Simulation summary

LaRu2Al2B [P4/mmm] by anisotropic Eliashberg theory in r2SCAN → anisotropic Migdal–Eliashberg critical temperature Tc calculated with r²SCAN 0.0 K
K2PdC2 [P-3m1] by r²SCAN → E_f -0.1 eV per atom
NaGe2N3 [Cmc21] by r2SCAN+rVV10 with independent particles and HSE06's gap, at long wavelengths → Δn(ω→0) in the IPA 0.049, n(0) (IPA) 2.08
LaRu2Ga2B [P4/mmm] by r²SCAN → E_f -0.7 eV per atom
RaBa3N [Cmcm] by GGA-PBEsol → E_f -0.3 eV per atom
AgBiTi2O6 [Cm], gap: HSE06, wavelength: 1550, thickness: 500 by r2SCAN with independent particles and HSE06's gap → polarization-dependent absorption edge shift 0.31 eV, α at λ = 1550 nm 0.00 per μm, high-frequency dielectric constant ε∞ in the independent-particle approximation 5.64, νd 19.8
TlBH4 (thallous borohydride) [P42/nmc] by r²SCAN → dS/dΩ of the strongest Raman line within 1800–2800 cm⁻¹ 623.6 10⁻⁹ per cm and steradian
CaMg2In [Fm-3m] by a learned potential, harmonic, on a structure that the potential relaxed and DFT didn't → minimum optical mode frequency at Γ from a machine-learning force field (MLFF, imaginary modes negative) 107 1/cm, ML-potential frequency of the top Gamma-point phonon excluding the LO shift 237 1/cm, lowest cell-doubling zone-boundary phonon frequency (MLIP, imaginary modes shown as negative) -6 1/cm, phonon ω_max (MLIP) 249 1/cm